[r2SCAN+rVV10] OH-terminated α-cristobalite SiO2(101) with 4.9 OH nm⁻² as single silanols, reaction O-Ta(NMe2)4* + H2S → O-Ta(NMe2)3(SH)* + HNMe2 (co-reactant's ligand exchange; following O-H* + Ta(NMe2)5 → O-Ta(NMe2)4* + HNMe2; the grafted Ta is bonded to one O of the surface), simulation cell of area 1.63 nm²: vacuum-referenced highest occupied level of the reacted slab once any volatile product has desorbed = -5.44 eV, post-reaction slab LUMO (vs. vacuum, any volatile product removed) = -1.71 eV, change in slab dipole per cell along the outward normal from before to after the step, once any volatile product has left = 0.29 e Å
[r2SCAN+rVV10] slab of Ge(111) whose top-layer atoms are each capped with one H, etch step (*Ge)Ge(OH)3 + HF(g) → *GeH + GeF(OH)3(g) (HF breaking the last Ge-Ge back bond; once the site has reacted with 2 H2O), in-plane cell area of 1.25 nm² (remark: its k-points omit Γ, so the gap may be too wide): highest occupied level of the slab relative to the vacuum level before reaction = -4.72 eV, E_LUMO − E_vac of the slab before reaction = -3.22 eV